When an oxygen divacancy in o-HfO2 (Pca2_1) is calculated with PBE0, the metastable (0/−1) acceptor level above the valence band is 5.58 eV and the metastable (−1/−2) double acceptor level above the valence band is 5.58 eV.